1. Sr2CaO3 in P-3m1, N on O's site, site 2d at 1/3 2/3 0.85: r2SCAN with HSE06 band edges full width at half maximum of the emission band at 300 K for hole capture at charge -1 0.57 eV
2. Bi₆O₂₀P₄Sr in No. 2, substitutional lanthanum impurity at the strontium site (La_{Sr}): r2SCAN with HSE06 band edges full width at half maximum of the emission band at 300 K for hole capture at charge 0 0.67 eV
3. ordered LiTa₀.₂₅Nb₀.₇₅O₃ in No. 146, substitutional chromium impurity at the lithium site (Cr_{Li}), site 3a at 0 0 0.5: r2SCAN with HSE06 band edges (remark: further charges may be stable) luminescence band width at 300 K for capture of an electron by the defect with charge +3 0.67 eV
4. GePdS₃ in No. 12, substitutional chlorine impurity at the sulfur site (Cl_{S}), site 4i at 0.13 0 0.97: r2SCAN+rVV10 with HSE06 band edges full width at half maximum of the emission band at 300 K for hole capture at charge 0 0.46 eV
5. ordered Ge₀.₇₅Si₀.₂₅O₂ in No. 154, substitutional antimony impurity at the germanium site (Sb_{Ge}), site 3a at 0.27 0 2/3: r2SCAN with HSE06 band edges full width at half maximum of the emission band at 300 K for hole capture at charge 0 0.83 eV
6. calcium metagermanate garnet, substitutional lithium impurity at the calcium site (Li_{Ca}), site 8c at 0 0 0: r2SCAN with HSE06 band edges luminescence band width at 300 K for capture of an electron by the defect with charge 0 0.69 eV
7. AsBePSi in No. 24, substitutional chromium impurity at the beryllium site (Cr_{Be}): r2SCAN with HSE06 band edges luminescence band width at 300 K for capture of an electron by the defect with charge +1 0.19 eV
8. ordered Hf₀.₅Ti₀.₅O₂ in No. 88, substitutional niobium impurity at the titanium site (Nb_{Ti}): r2SCAN with HSE06 band edges full width at half maximum of the emission band at 300 K for hole capture at charge 0 0.60 eV
9. MgSnN2 in Pna21, N vacancy, site 4a at 0.09 0.13 0.38: r2SCAN with HSE06 band edges luminescence band width at 300 K for capture of an electron by the defect with charge +2 0.44 eV
10. BrCuO₂Sr₂ in No. 166, bromine vacancy defect (Vac_{Br}): r2SCAN with HSE06 band edges full width at half maximum of the emission band at 300 K for hole capture at charge 0 0.47 eV
11. magnesium peroxide (MgO₂) in No. 205, interstitial hydrogen atom (Hᵢ): r2SCAN with HSE06 band edges (remark: further charges may be stable) luminescence band width at 300 K for capture of an electron by the defect with charge 0 0.71 eV
12. zinc thiogallate (ZnGa₂S₄) in No. 111, interstitial sulfur (Sᵢ): r2SCAN with HSE06 band edges luminescence band width at 300 K for capture of an electron by the defect with charge +1 0.34 eV
13. Cl₆Cs₂LiSc in No. 166, substitutional oxygen impurity at the chlorine site (O_{Cl}), site 18h at 0.16 0.84 0.04: r2SCAN+rVV10 with HSE06 band edges luminescence band width at 300 K for capture of an electron by the defect with charge 0 0.71 eV
14. Ga₇Se₁₀ in No. 155, substitutional chlorine impurity at the selenium site (Cl_{Se}), site 9d at 0.59 0 0: r2SCAN+rVV10 with HSE06 band edges (remark: further charges may be stable) full width at half maximum of the emission band at 300 K for hole capture at charge -1 0.45 eV
15. olivine-type magnesium thioaluminate, substitutional iron impurity at the magnesium site (Fe_{Mg}): r2SCAN with HSE06 band edges (remark: further charges may be stable) luminescence band width at 300 K for capture of an electron by the defect with charge +1 0.36 eV
16. Al₅As₃S₃ in No. 25, arsenic vacancy defect (Vac_{As}), site 1c at 0.5 0 0.26: r2SCAN with HSE06 band edges (remark: further charges may be stable) luminescence band width at 300 K for capture of an electron by the defect with charge +1 0.45 eV